First-principles data

CdGaSbS (R3m, no. 160), -1.6% (11-20) biaxial strain; PET-MAD-S 1.6 (machine-learned potential); average volume per atom 26.6 A^3/atom
In3Ga2AsSb4 (R3m, no. 160), under uniaxial strain of -0.75% in the [0001] direction; SOGGA; average volume per atom 30.4 A^3/atom
CaMg2La (Immm, no. 71); DFT-PBEsol; average volume per atom 30.1 A^3/atom
PdTl2Cl6 (Fm-3m, no. 225); r2SCAN+SOC; average volume per atom 26.2 A^3/atom
Ir3PtAl4 (P4/mmm, no. 123); DFT-PBEsol; average volume per atom 13.7 A^3/atom
Ag5InF8 (I-4, no. 82); DFT-PBEsol; average volume per atom 13.1 A^3/atom
KCaClBr2 (Cmcm); DFT-PBEsol; average volume per atom 29.7 A^3/atom
Ba3CoN2O (P4/mmm, no. 123); DFT-PBEsol; average volume per atom 20.5 A^3/atom